{"compound": "CeIr3B", "space_group": "Pm-3m", "system": "-2.4% biaxial strain in the (001) plane", "method": "GGA-PBEsol", "density [g/cm³]": 16.50, "mean distance to the nearest neighbour [Å]": 2.250, "shortest distance from B to its first shell of neighbours [Å]": 2.060, "longest distance from B to its first shell of neighbours [Å]": 2.157, "strain normal to the (001) plane [%]": 2.188}
{"compound": "6H-ZnS", "space_group": "P63mc", "method": "GGA-PBEsol", "electron effective mass [m_e]": 0.17, "experimental value": "ZnS (phase not stated): electron mass 0.27 m_e"}
{"compound": "cinnabar HgTe", "system": "-1.2% axial strain in the [0001] direction", "method": "GGA-PBEsol", "median energy of the optical transitions [eV]": 2.194, "energy relative to the unstrained cell [meV/atom]": 0.478, "uniaxial stress, positive in tension [GPa]": -0.420}
{"compound": "Ba3SnO4", "space_group": "Pmm2", "method": "GGA-PBEsol", "bulk modulus [GPa]": 69}
{"compound": "AgSnGe2Te4", "space_group": "P2/m", "system": "+0.75% axial strain in the [010] direction", "method": "r²SCAN", "lattice constant a [Å]": 7.340, "lattice constant b [Å]": 4.270, "lattice constant c [Å]": 7.375, "density [g/cm³]": 6.719, "mean distance to the nearest neighbour [Å]": 2.974, "shortest distance from Te to its first shell of neighbours [Å]": 2.941}
{"compound": "Cd2SiO4", "space_group": "I4/mmm", "method": "MACE-MPA-0 (machine-learned potential)", "volume [Å³/atom]": 11}
{"compound": "Pb2BiTaO6", "space_group": "Pmm2", "method": "PET-OMat-S (machine-learned potential)", "remark": "without LO-TO splitting", "highest zone-center phonon [cm-1]": 810}
{"compound": "ordered Si0.5Sn0.5", "space_group": "Cm", "system": "-1.5% (001) biaxial strain, out-of-plane dimension fixed", "method": "r²SCAN", "energy relative to the unstrained cell [meV/atom]": 6.126, "mean in-plane stress, positive in tension [GPa]": -2.263}
{"compound": "SrCa4MgO6", "space_group": "C2/m", "method": "DSH", "computed band gap [eV]": 7.0}
{"compound": "GdCoGe3", "space_group": "I4mm", "method": "HSE", "density of states within about 0.2 eV of the Fermi level [states/eV per atom]": 0.246, "spin polarisation near the Fermi level [%]": -3.43, "largest spin moment on one atom [μB]": 7.104}
{"compound": "In3AlN3P", "space_group": "P3m1", "method": "r²SCAN", "formation energy [eV/atom]": -0.3}
{"compound": "Au2In2S3Te", "space_group": "C2", "method": "HSE", "electron effective mass [m_e]": 0.31}